Calculated properties

| Crystal | Space group | System | Functional | Remark | Result |
|---|---|---|---|---|---|
| HfZrO4 | Pc | vacancy of O next to a vacancy of Zr, on the O site with 2 Hf + 2 Zr neighbours at a mean 2.19 Å, net spin 0 μB at charge +2 and 1 μB at charge +1, in a metastable form at charge +1 | DFT-HSE06 | a lower electronic state was found; such values missed their lab check | ΔE_rel at q = +2, initial geometry q = +1 2.53 eV |
| substitutional N on the O site in amorphous Ga-Zn-O (Ga:Zn = 5:1) | - | at an O site originally bonded to Ga at 1.84 Å, Ga at 1.88 Å, Ga at 1.90 Å | DFT-HSE06 | a learned potential made the glass; not checked against measurements, and a related check on crystals missed; a single hole may be bound too weakly; one site in one model | effective electron–electron correlation energy U 0.54 eV |
| bare GaAs(110) | - | C atom (bonded to 3 H and N; one of 4 alike) of intact adsorbed SiMe2(NMe2)2, coverage 0.74 per nm² | PBEsol ΔSCF on r2SCAN+rVV10 geometries | not checked against measurements | change in C 1s binding energy from that of C bonded to one N and 3 H in bis(dimethylamino)dimethylsilane vapour -0.14 eV |
| cubic scandia | - | Co_Sc, on the 8a site with 6 O neighbours at a mean 2.12 Å | r2SCAN with HSE06 band edges | such peaks were too low in GaN; this method missed its lab check on levels | free-to-bound emission peak (radiative electron capture, initial q = +1) 3.46 eV |
| rutile stannic oxide | - | Zr_Sn, in its lowest form at each charge | DFT-HSE06 | not checked against measurements | defect relaxation volume for q = 0 2.5 Å^3; slope of the defect formation energy versus biaxial strain in the (001) plane (tensile positive) for charge state 0 -33 meV/%; strain coefficient of the formation energy for uniaxial stress along [100], tension positive, charge state q = 0 -7 meV/% |
| hydroxylated α-Al₂O₃(0001) surface with 15.3 bridging OH groups per nm² | - | C atom (in C2H6AlO; bonded to 3 H and Al) of the adsorbed product of the step O-AlMe2* + H2O2 → O-AlMe(OMe)* + H2O (earlier: AlMe3 monomer binds at O-H and loses Me as CH4), coverage 0.73 per nm² | HSE06 ΔSCF on r2SCAN+rVV10 geometries | not checked against measurements; the product may have lower forms | C 1s core-electron binding energy shift (ΔCEBE) relative to C attached to 3 H and Al in an isolated Al(CH3)3 molecule -1.68 eV |
| parallel bilayer GaS at the midpoint of the sliding path from AbbA BccB to AbbA CaaC | - | at +2% biaxial strain, sites lettered from the bottom, anions in capitals | r2SCAN+rVV10 | not checked against measurements | stacking energy relative to AbbA BccB 14.95 meV per unit cell; vertical distance between the nearest atomic planes of adjacent layers 3.281 Å |
| amorphous Ga-Zn oxide (Ga:Zn = 1:1) | - | O atom (bonded to 2 Ga and 1 Zn; 2.57 Å from the defect) at an O vacancy with one H 2.2 Å away (charge -1; as H on metal; the missing O was bonded to 2 Ga and 2 Zn; the metals nearest to the vacant site are Ga at 1.4 Å, Ga at 1.6 Å, Zn at 2.1 Å, Zn at 2.6 Å and Zn at 2.7 Å) | HSE06 on r2SCAN geometries | such values missed their lab check; a learned potential made the glass; metals trap two of the electrons | ¹⁷O quadrupole coupling C_Q (eQV_zz/h) 5.06 MHz |
| (0001) face of wurtzite-structure ZnO after hydroxylation, carrying 5.6 OH bridges per nm² | - | surface Zn atom (bonded to 3 O, and to Cl of the adsorbate; 1.3 Å below the adsorbate-free surface's top heavy atom) beside the adsorbed product of the step O-H* + GaCl3 → O-GaCl2* + HCl, coverage 0.92 per nm² | r2SCAN+rVV10 | the slab has an unscreened polarization field; the product may have lower forms | d_min(Zn–O) 1.94 Å; distance from Zn to its farthest bonded O neighbor 1.99 Å; d(Zn–Cl_ads) 2.47 Å |
| heavily doped InGaZnO₄ (R3m) in which 3.1×10²¹ lead atoms per cm³ replace 25% of the gallium atoms | - | crystal with Ga and Zn in separate layers, periodic array of neutral dopants, at the undoped r2SCAN lattice | DFT-r2SCAN | not checked against measurements | mean stress-free linear lattice strain 1.632 %; lattice strain Δc/c₀ at zero stress 1.008 %; basal-plane strain upon cell relaxation 1.944 %; (Δa/a)/N_dopant 5.32 Å^3; calculated band gap change due to dopant-induced lattice strain alone -0.173 eV |
| α-cristobalite SiO2(101) with 4.9 single silanols per nm² | - | band of the antisymmetric N-H stretch of NH2 bonded to Hf (one mode per cell) at the reacting site after the step O-HfBr3* + NH3 → O-HfBr2(NH2)* + HBr (earlier: HfBr4 binds at O-H and loses Br as HBr), 1.6 nm² cell | r2SCAN+rVV10 | not checked against measurements; the product may have lower forms | IR intensity per cell with the field normal to the surface 7.8 km/mol |
| bare WC(0001), ending in W | - | ordered monolayer of the carboxylic acid C11H5F17O2 (R-COOH → RCOO* + ½ H2, R = 1H,1H,2H,2H-perfluorodecyl), 3.42 molecules per nm², 1 per cell | rev-vdW-DF2 | this kind of calculation missed its lab check; such changes were mostly too negative; a carboxylate has bent over, and binds through its carbon too | coating-induced work function change 0.36 eV |
| clean W(110) | - | ordered monolayer of the carboxylic acid C8H8O2 (R-COOH → RCOO* + ½ H2, R = benzyl) | rev-vdW-DF2 | this kind of calculation missed its lab check; at one density or more, a carboxylate has bent over, and binds through its carbon too | grafting density giving the lowest per-molecule energy (of 3.54, 4.04 and 4.72) 3.54 molecules/nm² |
| Si_2O≡Si dangling bond near the Si(001)/HfO₂ interface | - | 0.4 Å into the Si from interface 1, the upper (001) face of Si against HfO2, total charge 0, reaction: Si-H + H2O → Si-OH + H2 | r2SCAN+rVV10 | one path at one site in one model; the reactants have a lower arrangement; the start differs between HSE06 and r2SCAN; not checked against measurements | energy difference between final and initial states, E_f − Ei -1.09 eV |
| Mo(CO)₆ on GaN(0001) with the top Ga atoms 75% NH₂- and 25% NH₃-covered | - | coverage 0.95 per nm², intact | rev-vdW-DF2//r2SCAN+rVV10 | not checked against measurements; the slab has an unscreened polarization field | binding energy to the surface (negative if bound) -0.35 eV |
| CoSi2 | Fm-3m | Re on Co's site | PBEsol on r2SCAN geometries | not checked against measurements | dissolution energy of Re with elemental bulk Re and Co as reference states 2.61 eV |